First-principles data

surface reaction HCHO* → CH2* + O* on the Al-terminated γ-TiAl(110) surface by r²SCAN+rVV10//rev-vdW-DF2 (remark: the same calculation in rev-vdW-DF2 missed its lab check; a structure isn't fully relaxed; the energy of spin polarization is rev-vdW-DF2's; the slab's lower magnetic state isn't used) -> activation energy from the adsorbed reactant 0.74 eV, ETS relative to the gas-phase reactant -1.53 eV
gas-phase electron-impact dissociative ionization BF(NH2)2 + e⁻ → NH2⁺ + BF(NH2) + 2e⁻ by PBE0-D3(BJ)//ωB97X-D3(BJ) (remark: not checked against measurements) -> thermochemical onset at 0 K 16.51 eV